With DFT-r2SCAN, we obtain for hexagonal Fe2Mg4LiH13 (P63/mmc) a formation energy of -0.3 eV per atom.

With DFT-r2SCAN, we obtain for triclinic Nb2Rb4Si8O23 (P-1) a formation energy of -2.9 eV per atom.

Calculations on NiCm6Si2S14 (P3) with DFT-r2SCAN yield a formation energy of -1.8 eV per atom.

Calculations on YCo12B6 (R-3m) with DFT-r2SCAN yield a formation energy of -0.2 eV per atom.

Calculations on CuGe2Se4 (P-42m) with r²SCAN+rVV10 yield a formation energy of -0.2 eV per atom.

With DFT-r2SCAN, we obtain for BaNi3Si2 (P63/mmc) a formation energy of -0.5 eV per atom.

With DFT-r2SCAN, we obtain for Mg4In2Ga (Immm) a formation energy of -0.1 eV per atom.

Calculations on orthorhombic Pt2Mg4LaBa (Amm2) with DFT-r2SCAN yield a formation energy of -0.7 eV per atom.

With r²SCAN+rVV10, we obtain for tetragonal BaLi2SiSe4 (I-42m) a formation energy of -1.4 eV per atom.

With DFT-r2SCAN, we obtain for PaON (Pnma) a formation energy of -3.0 eV per atom.

With DFT-r2SCAN, we obtain for Sr2Cu5Zn4 (Fmmm) a formation energy of -0.1 eV per atom.

With DFT-r2SCAN, we obtain for Ti3CoIr2 (P4/mmm) a formation energy of -0.8 eV per atom.

Calculations on tetragonal Ni9MnZr2 (P4/mmm) with DFT-r2SCAN yield a formation energy of -0.3 eV per atom.

With r²SCAN+rVV10, we obtain for Cs4AuBr2Cl (P2/m) a formation energy of -1.6 eV per atom.

Calculations on La3AgAl3Ge2 (P-62m) with DFT-r2SCAN yield a formation energy of -0.6 eV per atom.

Calculations on pyrite-type MgSe2 (Pa-3) with DFT-r2SCAN yield a formation energy of -1.0 eV per atom.

With r²SCAN+U, we obtain for NiRuF5 (C2/c) a formation energy of -1.9 eV per atom.

With r²SCAN+rVV10, we obtain for rhombohedral ZnSrAsBr (R-3m) a formation energy of -1.4 eV per atom.

Calculations on triclinic Np3CuTl2O12 (P-1) with r²SCAN+U yield a formation energy of -2.3 eV per atom.

With r²SCAN+U+rVV10, we obtain for trigonal V3Cs6Br14 (P3) a formation energy of -1.6 eV per atom.

Calculations on tetragonal Sb3O2S3 (I4/mmm) with r²SCAN+rVV10 yield a formation energy of -0.7 eV per atom.

Calculations on monoclinic In3Zn2Ti4 (C2/m) with DFT-r2SCAN yield a formation energy of -0.2 eV per atom.

Calculations on monoclinic EuHPO4 (P21/c) with DFT-r2SCAN yield a formation energy of -2.5 eV per atom.

Calculations on triclinic C13H14N2O3S (P-1) with r²SCAN+rVV10 yield a formation energy of -0.2 eV per atom.